{"compound": "Co3Ir3WTa", "space_group": "Amm2, No. 38", "system": "at 20 GPa", "method": "optB88-vdW", "total magnetic moment per atom [μB/atom]": 0.00}
{"compound": "PdFe5", "space_group": "P-3m1, No. 164", "method": "DFT-PBEsol", "total magnetic moment per atom [μB/atom]": 2.20}
{"compound": "PdPt6Fe", "space_group": "Pmm2, No. 25", "system": "using the FeCo6Pd cell parameters", "method": "DFT-r2SCAN", "total magnetic moment per atom [μB/atom]": 0.57}
{"compound": "Fe5Mn3", "space_group": "I4/mmm", "method": "DFT-r2SCAN", "total magnetic moment per atom [μB/atom]": 1.95}